Simulation summary

Q: What does DD-PBE0 on HSE06 geometries give for a Si-on-C antisite defect in 3C-SiC (3C polytype, charge +1, spin 1/2, about Cs symmetry, nucleus: C with 4 Si at 1.85 to 1.91 Å, 3.15 Å from the atom with the most spin, mean of 2 alike)?
A: The isotropic ¹³C hyperfine coupling constant is 10.1 MHz, the b(¹³C) (where A∥ = a + 2b) is 7.46 MHz and the Voronoi spin population of the atom is 0.068 electrons.